At the DFT-HSE06 level, O6TeTl2 [No. 150] shows a HSE06 bulk modulus of 138 GPa, an elastic shear modulus μ at the HSE06 level of 45 GPa and a Young's modulus calculated with HSE06 of 122 GPa.
According to DFT-HSE06, AuBa5Hf2O18ScSrTi2 [No. 119] has a HSE06 bulk modulus of 166 GPa, an elastic shear modulus μ at the HSE06 level of 102 GPa and a Young's modulus calculated with HSE06 of 254 GPa.
At the DFT-HSE06 level, C2HfW [No. 194] shows a HSE06 bulk modulus of 334 GPa, an elastic shear modulus μ at the HSE06 level of 236 GPa and a Young's modulus calculated with HSE06 of 573 GPa.
At the DFT-HSE06 level, Hg5Pd2PtTe [No. 115] shows a HSE06 bulk modulus of 84 GPa, an elastic shear modulus μ at the HSE06 level of 22 GPa and a Young's modulus calculated with HSE06 of 60 GPa.
According to HSE06+D3, CdTe [No. 58] has a HSE06 bulk modulus of 31 GPa, an elastic shear modulus μ at the HSE06 level of 13 GPa, a Young's modulus calculated with HSE06 of 34 GPa, an average elastic wave velocity v_m of 1.63 km s⁻¹ and a G_min of 8.5 GPa. Experiment gives CdTe (F-43m) a shear modulus of 14.2 GPa and a Young's modulus of 35.9 GPa (ceramic, 298 K, hot pressed). Experiment gives CdTe (cubic, F-43m) a bulk modulus of 42.4 GPa (298 K).
According to DFT-HSE06, α-V2O5 [Pmmn] (remark: relaxed again to a c axis 14% longer than its try's) has a HSE06 bulk modulus of 42 GPa, an elastic shear modulus μ at the HSE06 level of 24 GPa and a Young's modulus calculated with HSE06 of 61 GPa. As measured, V2O5 (Pmmn) has a bulk modulus of 50 GPa.
According to DFT-HSE06, C2TiW [No. 194] has a HSE06 bulk modulus of 352 GPa, an elastic shear modulus μ at the HSE06 level of 252 GPa and a Young's modulus calculated with HSE06 of 609 GPa.
At the DFT-HSE06 level, α-BBO (B2BaO4) shows a HSE06 bulk modulus of 45 GPa, an elastic shear modulus μ at the HSE06 level of 17 GPa and a Young's modulus calculated with HSE06 of 46 GPa. As measured, B2BaO4 (β, R3) has a bulk modulus of 60.6 GPa. As measured, B2BaO4 (phase not stated) has a shear modulus of 11 GPa and a Young's modulus of 30 GPa.
According to DFT-HSE06, Cu2IrMoRe2S8 [No. 121] has a HSE06 bulk modulus of 140 GPa, an elastic shear modulus μ at the HSE06 level of 63 GPa and a Young's modulus calculated with HSE06 of 163 GPa.